{"formula": "Sr7Bi3O2", "sg": "I4/mmm", "case": "Pb substituting for Sr (site 3 of 3), 1 in 14", "xc": "r²SCAN", "remark": "doubtful", "lattice constant c [Å]": 28.23, "change in volume per atom [%]": 0.057}
{"formula": "Sc4AgIn2Ga", "sg": "R-3m", "case": "(10-10) surface, d_slab = 4.2 Å", "xc": "PBEsol", "density of states within about 0.2 eV of the Fermi level [states/eV per atom]": 1.115}
{"formula": "CaMg4Pd2", "sg": "P42/mnm", "case": "(0 0 1) surface, d_slab = 4.4 Å", "xc": "HSE06", "remark": "doubtful", "density of states within about 0.2 eV of the Fermi level [states/eV per atom]": 0.369}
{"formula": "Co2Pt3Cu", "sg": "P4/mmm", "case": "(1 0 1) surface, d_slab = 7.8 Å", "xc": "AM05", "net magnetic moment [μB per atom]": 0.81}